DFT results

We ran GGA-PBE on Ni2InSb [Pmn21] and found that its electronic density of states near the Fermi level (within about 0.4 eV) is 0.394 states/eV per atom.